compound; space group; case; functional; remark; result
a regular Si-Si bond with added 2 H near the interface of SiO2 on Si(001); -; 0.2 Å into the amorphous SiO2 from interface 2; HISS; "one site in one model; shallow levels aren't counted"; stable charge across the gap of Si 0.00 e
atomic H on the β-Si3N4(10-10) surface carrying 4.5 NH2 and 4.5 NH per nm²; -; at an adsorbate coverage of 0.76 per square nanometre; r²SCAN+rVV10; a self-trapped state could be lower; shortest bond from adsorbate H to surface N 1.04 Å
gas-phase reaction BMe2Et → BHMe2 + C2H4; -; -; ωB97M-V; -; "magnitude of the transition state's imaginary frequency 264 cm-1; C-H distance in the transition state (breaking bond) 1.860 Å; B-C distance in the transition state (breaking bond) 1.861 Å; B-H distance in the transition state (forming bond) 1.231 Å"
K adatom on a free-standing 1H-NbS2 monolayer containing a single top-layer S vacancy; -; -; RPBE on rev-vdW-DF2 geometries; "the same calculation in r2SCAN+rVV10 missed its lab check; a site away from the opening is lower"; "binding energy (at its deepest site, against the free atom, positive if bound) 2.88 eV; energy relative to an adatom on the pristine sheet (at its deepest site) 0.28 eV"
amorphous Al2O3 with 7.2 OH/nm²; -; "reaction [C4H9O3P]H* + HfCl4 → [C4H9O3P]HfCl3* + HCl at a full inhibitor layer of butylphosphonic acid (bound by BuPO3H2 + OH* → PC4H10O3* + H2O; 5.4 per nm²), less one molecule per cell,, cell footprint 1.11 nm²"; HSE06-D3(BJ)//r²SCAN+rVV10; "not checked against measurements; a chelated product may be lower; one patch of a glass that a learned potential made; the reference layer relaxed to a lower form; the slab has a lower form"; "reaction energy (from the separated reactants to the adsorbed products) -0.31 eV; reaction energy (from the separated reactants to the separated products) -0.25 eV"
single-silanol-terminated (101) surface of α-cristobalite SiO2 with a hydroxyl density of 4.9 nm⁻²; -; "etch step (*NH)(*O)2SiF + HF(g) + H2O(g) → (*NH)(*O)SiF2 + *OH + H2O(g) (HF breaking the Si-O back bond, with H2O as the proton's relay; NH in place of one of the site's O neighbours), computational cell spanning 1.63 nm² in the surface plane"; HSE06-D3(BJ)//r²SCAN+rVV10; r2SCAN+rVV10 missed its lab check on barriers; "activation barrier (from the adsorbed state) 1.25 eV; transition-state energy (relative to the separated reactants) 0.07 eV; reverse barrier (from the adsorbed products) 0.50 eV"
fcc iridium; Fm-3m, no. 225; Mg_Ir-V_Ir associate, most stable configuration on the diffusion path; RPBE; the same calculation in PBEsol missed its lab check; relaxation volume -3.7 Å³
V_O–H complex near the a-HfO2/a-InGa3Zn2O8 interface; -; 0.7 Å into the a-InGa3Zn2O8 from interface 1; HSE; "one site in one model; shallow levels aren't counted; the passivant doesn't stay bonded at the defect; its depth differs with its charge"; stable charge across the gap of amorphous InGa3Zn2O8 3 e
Al_3/O-TiN(111) (full O layer on the next N sites); -; lowest-energy isomer identified, without surface reaction; RPBE; "the same calculation in r2SCAN+rVV10 missed its lab check; an idealized termination"; "binding energy per atom against isolated adatoms (positive if bound) -0.15 eV; energy to detach one atom as an isolated adatom -0.19 eV; energy per atom relative to the bulk metal 0.30 eV; binding energy per atom against free atoms (positive if bound) 2.85 eV"
Si0.5Ge0.5(100)-(2×1), with one F on each dimer atom; -; etch step (*Ge)2(*SiF)GeF + F(g) → (*Ge)(*SiF)GeF2 + *Ge• (F• breaking the Ge-Ge back bond), 1.22 nm² cell; r²SCAN+rVV10; "its electronic state is in doubt; one random arrangement of the alloy"; length of the new Ge-F bond in the product 1.74 Å
TiSi2; Fddd; C54 structure, axes b < a < c, in shear on (001) along [100], other stresses relaxed; r²SCAN; not checked against measurements; engineering shear strain at the peak stress 24.5 %
amorphous Ga-Zn oxide (Ga:Zn = 2:1); -; O atom (bonded to 2 Ga and 2 Zn at 1.89 to 2.15 Å), defect-free, quenched sample 2; r²SCAN; "such values missed their lab check; a learned potential made the glass"; "quadrupole coupling C_Q of ¹⁷O -3.06 MHz; field-gradient asymmetry η 0.66"
gaseous Ti(SMe)4; -; name: tetrakis(methanethiolato)titanium; ωB97M-V//ωB97X-D3(BJ); -; "Ti 3d share of the extra electron's orbital in the relaxed anion 89 %; share of the extra electron's orbital in the relaxed anion that lies outside the free atoms' occupied shells 4 %; root-mean-square radius of the extra electron's orbital in the relaxed anion 1.3 Å"
cubic copper; Fm-3m, no. 225; point defect P_i, ground-state site, P source gas: P2; RPBE on rescaled r²SCAN geometries; not checked against measurements; "solution energy (without zero-point energy) 1.46 eV; solution energy (with zero-point energy from r2SCAN) 1.50 eV"
O vacancy in amorphous In–Ga–O with a cation ratio In:Ga of 1:2; -; number of atoms: 180, sample index: 2; HSE06 (relaxed in HSE06) + transition-state theory with r²SCAN prefactors; "a learned potential made the glass; not checked against measurements; corrected for the glass's own relaxation"; "activation energy of the defect's diffusivity (charge +2, 100 to 400 °C) 1.59 eV; log10 of the diffusivity's Arrhenius prefactor in cm²/s (charge +2, 100 to 400 °C) -1.1"
Al-for-Ni substitution at the Σ7 [-111] (321) symmetrical tilt GB of NiAl (CsCl prototype); -; solute coverage 1.09 atoms/nm²; r²SCAN; -; "shortest Al-Ni distance 2.46 Å; shortest Al-Al distance 2.52 Å; expansion normal to the boundary, relative to the clean one 0.09 Å"